Computed values

cubic Al₃Sc (space group Pm3̄m), freestanding 0.71 nm (111) film, 3 atomic planes, ordered array of 3.5 F adatoms per nm² on the upper surface, at 300 K, current flow in the [101̄] direction
functional: DFT-r2SCAN
remark: not checked against measurements
ratio to the bulk's conductivity (at the same constant relaxation time): 0.226